* Pd₈AuTe₂ (space group Pnma), wavelength: 633, thickness: 10: r²SCAN CIE 1976 colour parameter b* 5, CIELAB chroma 5.1, flat-surface solar absorptance 37 %, luminous transmittance in daylight (10 nm film) 24 %, width of the hyperbolic energy window 0.00 eV, 633 nm reflectivity contrast between light polarizations 1 points
* Ru3Si7 (space group Im-3m), wavelength: 555, thickness: 200: PBEsol CIE 1976 colour parameter b* -14, CIELAB chroma 14, flat-surface solar absorptance 49 %, luminous transmittance in daylight (200 nm film) 1 %, width of the hyperbolic energy window 0.00 eV, 555 nm reflectivity contrast between light polarizations 0 points
* YPt₂Sn (space group P6₃/mmc), wavelength: 555, thickness: 200: PBEsol CIE 1976 colour parameter b* 3, CIELAB chroma 9, flat-surface solar absorptance 44 %, luminous transmittance in daylight (200 nm film) 0.00 %, width of the hyperbolic energy window 0.00 eV, 555 nm reflectivity contrast between light polarizations 2 points
* Nd6Zn5 (space group I4/mmm), wavelength: 633, thickness: 10: PBEsol CIE 1976 colour parameter b* 0.0, CIELAB chroma 0.0, flat-surface solar absorptance 38 %, luminous transmittance in daylight (10 nm film) 21 %, width of the hyperbolic energy window 0.00 eV, 633 nm reflectivity contrast between light polarizations 0 points
* Ca₃Ni₂Sn₇ (space group Cmmm), wavelength: 555, thickness: 200: PBEsol CIE 1976 colour parameter b* -5, CIELAB chroma 5, flat-surface solar absorptance 37 %, luminous transmittance in daylight (200 nm film) 0.00 %, width of the hyperbolic energy window 0.00 eV, 555 nm reflectivity contrast between light polarizations 9 points
* Sr₄NiZn₃ (space group Pm), wavelength: 555, thickness: 200: r²SCAN CIE 1976 colour parameter b* 4, CIELAB chroma 4, flat-surface solar absorptance 34 %, luminous transmittance in daylight (200 nm film) 0.00 %, width of the hyperbolic energy window 0.00 eV, 555 nm reflectivity contrast between light polarizations 24 points
* KIn₄ (space group I4/mmm), wavelength: 633, thickness: 10: r2SCAN+rVV10 CIE 1976 colour parameter b* 5, CIELAB chroma 6, flat-surface solar absorptance 39 %, luminous transmittance in daylight (10 nm film) 19 %, width of the hyperbolic energy window 0.00 eV, 633 nm reflectivity contrast between light polarizations 1 points
* Hf₃C₂As (space group P6₃/mmc), wavelength: 550, thickness: 10: r²SCAN CIE 1976 colour parameter b* 11, CIELAB chroma 13, flat-surface solar absorptance 49 %, luminous transmittance in daylight (10 nm film) 21 %, width of the hyperbolic energy window 0.56 eV, 550 nm reflectivity contrast between light polarizations 1 points
* Nb₂Mn₃Al (space group P6₃/mmc), wavelength: 633, thickness: 10: r²SCAN CIE 1976 colour parameter b* 2, CIELAB chroma 3, flat-surface solar absorptance 40 %, luminous transmittance in daylight (10 nm film) 18 %
* Sb₄PSe₇ (space group P-3m1), wavelength: 550, thickness: 10: r²SCAN CIE 1976 colour parameter b* 1, CIELAB chroma 3, flat-surface solar absorptance 37 %, luminous transmittance in daylight (10 nm film) 9 %, width of the hyperbolic energy window 0.00 eV, 550 nm reflectivity contrast between light polarizations 0 points
* Na₂PdP (space group Cmcm), wavelength: 633, thickness: 10: PBEsol CIE 1976 colour parameter b* -2, CIELAB chroma 8, flat-surface solar absorptance 63 %, luminous transmittance in daylight (10 nm film) 54 %, width of the hyperbolic energy window 0.42 eV, 633 nm reflectivity contrast between light polarizations 21 points
* Pt2In3 (space group P-3m1), wavelength: 633, thickness: 10: r2SCAN+rVV10 CIE 1976 colour parameter b* 3, CIELAB chroma 4, flat-surface solar absorptance 43 %, luminous transmittance in daylight (10 nm film) 21 %, width of the hyperbolic energy window 0.00 eV, 633 nm reflectivity contrast between light polarizations 5 points
* Tm₆Ni₂Pb (space group Immm), wavelength: 430, thickness: 10: r²SCAN CIE 1976 colour parameter b* 3, CIELAB chroma 3, flat-surface solar absorptance 44 %, luminous transmittance in daylight (10 nm film) 27 %, width of the hyperbolic energy window 0.00 eV, 430 nm reflectivity contrast between light polarizations 8 points